According to LAK on r2SCAN geometries, an O atom (bonded to 1 Ga and 2 Zn; 3.82 Å from the defect) at an O vacancy (charge +2; the missing O was bonded to 2 In, 1 Ga and 1 Zn; nearest metals Zn at 1.9 Å, Ga at 2.0 Å, In at 2.3 Å, In at 3.1 Å and In at 3.6 Å) in low-density a-InGaZnO$_{4}$ (ρ = 5.24 g/cm³) (remark: such values missed their lab check; a learned potential made the glass; includes a lasting rearrangement of the glass) has a ¹⁷O C_Q of 3.81 MHz.